Computed values

1. SrB$_{2}$C$_{2}$ (I4/mcm), (001) facet: r2SCAN γ$_{surf}$ 1.26 J m-2
2. (SF$_{6}$)(F$_{2}$) (C2/c), (010) facet: r2SCAN+rVV10 γ$_{surf}$ 0.09 J m-2
3. α-Si$_{3}$N$_{4}$, (0001) facet: r2SCAN γ$_{surf}$ 2.76 J m-2; vs experiment: Si3N4 (phase not stated): mean surface energy = 1.8 J/m² (clean powder surface)
4. In$_{2}$(CN$_{2}$)$_{3}$ (R$\bar{3}$c), (11$\bar{2}$0) facet: r2SCAN+rVV10 γ$_{surf}$ 0.72 J m-2
5. PtSbAs (Pnma), (011) facet: LDA γ$_{surf}$ 0.91 J m-2
6. Sr$_{3}$Cu$_{2}$Ge$_{3}$ (Cmcm), (001) facet: r2SCAN γ$_{surf}$ 0.75 J m-2
7. RuBe$_{8}$Ge$_{7}$P$_{16}$ (P$\bar{4}$), (101) facet: r2SCAN (remark: may be polar) γ$_{surf}$ 1.20 J m-2
8. Mg2SnO4 (P4122), (103) surface: r2SCAN+rVV10 (remark: may be polar) γ$_{surf}$ 1.90 J m-2
9. Cu$_{3}$Ga$_{9}$O$_{16}$ (P$\bar{1}$), (001) facet: r2SCAN+U+rVV10 γ$_{surf}$ 1.73 J m-2
10. CaCu2Sn (Fm-3m), (111) surface: r2SCAN γ$_{surf}$ 0.74 J m-2
11. rutile MgF$_{2}$ (P4$_{2}$/mnm), (210) facet: r2SCAN γ$_{surf}$ 0.93 J m-2
12. LiScTe2 (P3m1), (11-20) surface: r2SCAN γ$_{surf}$ 0.48 J m-2
13. PtRuP$_{8}$F$_{24}$ (Amm2), (120) facet: r2SCAN+rVV10 (remark: perhaps lowered by a distortion) γ$_{surf}$ 0.10 J m-2
14. CaGaGeN3 (Cc), (100) surface: r2SCAN (remark: may be polar) γ$_{surf}$ 1.65 J m-2
15. CuInGaO$_{4}$ (P2/m), (001) facet: r2SCAN γ$_{surf}$ 0.95 J m-2
16. GdBi7MnGe7Te20 (Cm), (010) surface: r2SCAN+rVV10 γ$_{surf}$ 0.48 J m-2